Calculated properties

Within PET-OMAD-S (machine-learned potential), Ca4Al2N (space group I41/amd) (remark: without LO-TO splitting) is found to have a maximum zone-center phonon frequency (no LO-TO splitting) of 426 1/cm.

Within DFT (PBEsol), BiIn5Mg2 (space group Pbam, orthorhombic) (remark: without LO-TO splitting) is found to have a maximum zone-center phonon frequency (no LO-TO splitting) of 164 1/cm.

AlFe2 (space group I41/amd, tetragonal) was studied in r2SCAN meta-GGA (remark: without LO-TO splitting), where its maximum zone-center phonon frequency (no LO-TO splitting) equals 376 1/cm.

Pd8Ga2Ge (space group Immm) was studied in DFT (PBEsol) (remark: without LO-TO splitting), where its maximum zone-center phonon frequency (no LO-TO splitting) equals 235 1/cm.

CoPd2K2S4 (space group Fmmm, orthorhombic) was studied in MACE-MPA-0 (machine-learned potential) (remark: without LO-TO splitting), where its maximum zone-center phonon frequency (no LO-TO splitting) equals 346 1/cm.

Within PET-OMat-S (machine-learned potential), SrGeV2O8 (space group C2/m, monoclinic) (remark: without LO-TO splitting) is found to have a maximum zone-center phonon frequency (no LO-TO splitting) of 939 1/cm.

Within SevenNet-0 (machine-learned potential), BiCa2F (space group P4/nmm, tetragonal) (remark: without LO-TO splitting) is found to have a maximum zone-center phonon frequency (no LO-TO splitting) of 251 1/cm.

La3Co2Ga3 (space group C2/m) was studied in MACE-MPA-0 (machine-learned potential) (remark: without LO-TO splitting), where its maximum zone-center phonon frequency (no LO-TO splitting) equals 228 1/cm.

Al3Ga4Ag (space group C2/m, monoclinic) was studied in DFT (PBEsol) (remark: without LO-TO splitting), where its maximum zone-center phonon frequency (no LO-TO splitting) equals 252 1/cm.

SrZn3 (space group Pmmn) was studied in PET-OMAD-S (machine-learned potential) (remark: without LO-TO splitting), where its maximum zone-center phonon frequency (no LO-TO splitting) equals 217 1/cm.

Cu8Co (space group I4/mmm, tetragonal) was studied in MEAM (force field) (remark: without LO-TO splitting), where its maximum zone-center phonon frequency (no LO-TO splitting) equals 230 1/cm.

ScZrIn (space group P63/mmc) was studied in DFT (PBEsol) (remark: without LO-TO splitting), where its maximum zone-center phonon frequency (no LO-TO splitting) equals 230 1/cm.

Tl2PdCl6 (space group Fm-3m, cubic) was studied in optB88-vdW (remark: without LO-TO splitting), where its maximum zone-center phonon frequency (no LO-TO splitting) equals 329 1/cm.

Within MACE-MPA-0 (machine-learned potential), Pt4Co5 (space group I4/mmm, tetragonal) (remark: without LO-TO splitting) is found to have a maximum zone-center phonon frequency (no LO-TO splitting) of 226 1/cm.

GaAg2SrS4 (space group I-42m, tetragonal) was studied in MACE-MPA-0 (machine-learned potential) (remark: without LO-TO splitting), where its maximum zone-center phonon frequency (no LO-TO splitting) equals 309 1/cm.

Pd3RhAs8 (space group R-3, rhombohedral) was studied in DFT (PBEsol) (remark: without LO-TO splitting), where its maximum zone-center phonon frequency (no LO-TO splitting) equals 260 1/cm.

IrMnTi4 (space group P4/mmm, tetragonal) was studied in MACE-MPA-0 (machine-learned potential) (remark: without LO-TO splitting), where its maximum zone-center phonon frequency (no LO-TO splitting) equals 304 1/cm.

Within DFT (PBEsol), MgLu2TiO6 (space group R-3) (remark: without LO-TO splitting) is found to have a maximum zone-center phonon frequency (no LO-TO splitting) of 708 1/cm.

Hg4CdS2Se3 (space group I-4m2, tetragonal) was studied in PET-OMat-S (machine-learned potential) (remark: without LO-TO splitting), where its maximum zone-center phonon frequency (no LO-TO splitting) equals 241 1/cm.

Al2Ca3Ge4 (space group C2/m, monoclinic) was studied in PET-OMat-S (machine-learned potential) (remark: without LO-TO splitting), where its maximum zone-center phonon frequency (no LO-TO splitting) equals 301 1/cm.

SnPd8As2 (space group P-1, triclinic) was studied in PET-MAD-S 1.6 (machine-learned potential) (remark: without LO-TO splitting), where its maximum zone-center phonon frequency (no LO-TO splitting) equals 234 1/cm.

Within PET-OMat-S (machine-learned potential), CdNa2STe (space group P3m1, trigonal) (remark: without LO-TO splitting) is found to have a maximum zone-center phonon frequency (no LO-TO splitting) of 237 1/cm.

Within PET-OMat-S (machine-learned potential), Ga4Co5Cr (space group P4/mmm, tetragonal) (remark: without LO-TO splitting) is found to have a maximum zone-center phonon frequency (no LO-TO splitting) of 256 1/cm.

Within PET-OMAD-S (machine-learned potential), Y6P5As (space group C2/m, monoclinic) (remark: without LO-TO splitting) is found to have a maximum zone-center phonon frequency (no LO-TO splitting) of 301 1/cm.

Within DFT (PBEsol), Ni4TiMg3 (space group P4/mmm, tetragonal) (remark: without LO-TO splitting) is found to have a maximum zone-center phonon frequency (no LO-TO splitting) of 312 1/cm.

Mo6WTa2 (space group C2/m, monoclinic) was studied in EAM (force field) (remark: without LO-TO splitting), where its maximum zone-center phonon frequency (no LO-TO splitting) equals 255 1/cm.

Within DFT (PBEsol), Ca3Zn4 (space group Immm) (remark: without LO-TO splitting) is found to have a maximum zone-center phonon frequency (no LO-TO splitting) of 194 1/cm.

Within PET-OMat-S (machine-learned potential), Al3NiCa3Si2 (space group P-62m, hexagonal) (remark: without LO-TO splitting) is found to have a maximum zone-center phonon frequency (no LO-TO splitting) of 315 1/cm.

Within DFT (PBEsol), In2Y6C (space group Fm-3m, cubic) (remark: without LO-TO splitting) is found to have a maximum zone-center phonon frequency (no LO-TO splitting) of 443 1/cm.

Ti2TaCu6 (space group P6/mmm) was studied in EAM (force field) (remark: without LO-TO splitting), where its maximum zone-center phonon frequency (no LO-TO splitting) equals 254 1/cm.

Within MACE-MPA-0 (machine-learned potential), BiCu3Ba2O6 (space group P4/mmm, tetragonal) (remark: without LO-TO splitting) is found to have a maximum zone-center phonon frequency (no LO-TO splitting) of 606 1/cm.

In4Ag2PdLa (space group R-3m, rhombohedral) was studied in DFT (PBEsol) (remark: without LO-TO splitting), where its maximum zone-center phonon frequency (no LO-TO splitting) equals 156 1/cm.